Calculated properties

Crystal, Space group, System, Theory, Remark, Result
sodium disulfide (NaS), Cmce, -, PBEsol, doubtful, harmonic mean of the directional hole effective masses 1.471 m_e
BaCaCdP2, Cmc21, on the lattice of BaCaZnP2, PBEsol+D3, -, harmonic mean of the directional hole effective masses 0.303 m_e
MgZrIrAl, F4̄3m, -, r2SCAN, -, harmonic mean of the directional hole effective masses 0.601 m_e; Voigt–Reuss–Hill shear modulus 67.93 GPa; E_VRH 177.3 GPa; single-crystal elastic constant C11 200.1 GPa; single-crystal elastic constant C12 127.0 GPa
Zr₃TiO₈, Pmm2, -, LDA, -, harmonic mean of the directional hole effective masses 1.591 m_e